According to r2SCAN+U, Cr1 Li1 O4 Pd1 (space group Imma, orthorhombic) has a bulk modulus of 65 GPa.

At the r2SCAN meta-GGA level, Cu6Cr3RhMo4O24 (space group R-3) shows an energy of formation of -1.65 eV/atom.

According to r2SCAN meta-GGA, As1 Sc1 Se1 (space group P4/nmm, tetragonal) has an energy of formation of -1.39 eV/atom.

According to r2SCAN meta-GGA, TaW2C2N (space group Amm2) has a bulk modulus of 387 GPa.

According to MPB, on r2SCAN with the gap of HSE06, Ge1 Hf3 O16 Zr4 (space group P4̄, tetragonal) has a shortest wavelength at which a waveguide's dispersion is anomalous of 506 nm.

At the r2SCAN+U level, Cu2 O3 Zn1 (space group I4̄m2, tetragonal) shows a computed least direct gap of 1.65 eV.

According to r2SCAN meta-GGA, Cu2 Se2 Tl1 (space group I4/mmm, tetragonal) has a volume of 21.3 Å³/atom.

According to HSEsol, Al1 Br3 Cl6 Hg4 Tl2 (space group P1, triclinic) has an electronic permittivity of 3.66, a lowest optical vibration at Γ of 14 cm⁻¹ and a highest vibration at Γ, with the longitudinal shift of 516 cm⁻¹.

At the HSEsol level, Bi2 Li2 Nb2 O9 (space group P3̄c1, trigonal) shows an energy of formation of -2.12 eV/atom.

According to r2SCAN meta-GGA, fluorite-type lead difluoride has an energy of formation of -2.56 eV/atom. As measured, it has a formation enthalpy of -161.6 kcal/mol (β, 298 K).

At the HSE06 hybrid DFT level, Ca1 O6 Sb1 Ta1 (space group P312, trigonal) shows a net moment of 0.00 μB/atom.

At the r2SCAN+rVV10 level, A15 Ta₃Sn shows a net moment of 0.00 μB/atom.

At the HSE06 hybrid DFT level, rock salt magnesium telluride (remark: without LO-TO splitting) shows a top optical phonon of 143 cm-1. As measured, MgTe (phase not stated) has a zone-centre TO phonon of 235 cm⁻¹ (300 K, Raman spectroscopy).

At the Boltzmann equation in the hybrid HSE06 level, O11 Sn1 Ta4 (space group P2/c, monoclinic) (temperature: 300) shows a mean lattice thermal conductivity at 300 K by the Boltzmann equation in HSE06 of 3.71 W/(m K), a lattice thermal conductivity in HSE06 at 300 K in the worst direction of 2.83 W/(m K), a ratio of the lattice thermal conductivity in HSE06 at 300 K in the best direction to that in the worst of 1.8, a mean width of the phonons, as a share of their frequency, in HSE06 at 300 K of 2.5 % and a share of the lattice thermal conductivity that is tunnelling between modes at 300 K by the Boltzmann equation in HSE06 of 15.34 %.

At the r2SCAN meta-GGA level, ZnAl2GeN4 (space group Pmn21) shows a bulk modulus of 199 GPa.

According to r2SCAN meta-GGA, the (01-11) surface of Zr3TiN4 (space group P-3m1) has a work function of 3.26 eV.

At the HSE06 hybrid DFT level, ordered Mg₀.₅Hg₀.₅Se (space group I4̄2d, tetragonal) shows a computed band gap of 1.65 eV.

According to r2SCAN meta-GGA, Al8 Ge1 Sc3 (space group Pmmm, orthorhombic) has a net moment of 0.00 μB/atom.

At the r2SCAN meta-GGA level, K4Dy3BiSe8 (space group R-3m) (remark: 4f moments left out) shows a net moment of 0.00 μB/atom.

At the r2SCAN meta-GGA level, monoclinic V₆C₅ (space group C2/m, monoclinic) shows a resistivity at 300 K of a square wire 8 nm wide in r2SCAN of 38.6 μΩ cm.

According to HSE06 hybrid DFT, O6 Ti2 Zr1 (space group P1, triclinic) has a computed band gap of 4.37 eV.

At the HSE06 hybrid DFT level, Na2Pt3Sb2O12 (space group P-1) shows a computed band gap of 2.12 eV.

According to r2SCAN+rVV10, Bi3 Sb1 Te6 (space group P2₁/m, monoclinic) has an energy of formation of -0.19 eV/atom.

At the r2SCAN, with independent particles level, B4 Ba1 Os2 Re2 (space group P4̄, tetragonal) shows a film's extinction coefficient k at 193 nm of 1.91, a film's refractive index n at 193 nm of 1.85 and a thickness for an optical density of 3 at 193 nm of 56 nm.